## PbZrP2O8 (space group C2/m, monoclinic)
SevenNet-0 (machine-learned potential) results
formation enthalpy: -2.48 eV/atom

## PtPd7 (space group Cmmm, orthorhombic), uniaxially strained by -1.5% along [001]
DFT (r2SCAN) results
density of states within about 0.2 eV of the Fermi energy: 2.028 states/eV per atom
energy relative to the unstrained structure: 0.881 meV per atom
σ_uniaxial (tensile > 0): -1.049 GPa